Within DFT (PBEsol), Ba3NiO4 in I4/mmm is found to have a lowest ω_opt(Γ) (< 0 if imaginary) of -28.87 cm⁻¹.
phase III KNO3 was studied in r2SCAN meta-GGA, where its conduction-band effective mass equals 2.73 m₀.
tetragonal Rb2N3I in P4/mbm was studied in optB88-vdW, where its ΔEf equals -0.80 eV/atom.
Within PET-MAD-S 1.6+D3(BJ) (machine-learned potential), monoclinic AuCuGa2Te3Se in Cm is found to have a Voigt–Reuss–Hill shear modulus of 20.80 GPa, an E_Hill of 55.72 GPa, a highest Γ-point phonon frequency of the simulation cell of 231.8 cm⁻¹, a formation energy referenced to the I-42m phases of AuCuGa2Te4 and AuCuGa2Se4 of 6.824 meV atom⁻¹, a Poisson's ratio from the Hill-averaged bulk and shear moduli of 0.340 and a polycrystalline longitudinal elastic wave velocity vl of 3.578 km/s.
hexagonal La2YScO6 in P-6m2 was studied in HSE06 hybrid DFT, where its calculated E_gap equals 2.99 eV.
AlNb2Ru3 in P4/mmm was studied in DFT (PBEsol), where its mean atomic volume equals 14.7 Å^3/atom.
Within AM05, monoclinic ScInY2N4 in C2/m is found to have a conduction-band effective mass of 0.37 m₀.
Within HSE06 hybrid DFT, zinc-blende MgSe (+2.25% biaxial strain in the (111) plane) is found to have a lowest ω_opt(Γ) (< 0 if imaginary) of 258.5 cm⁻¹.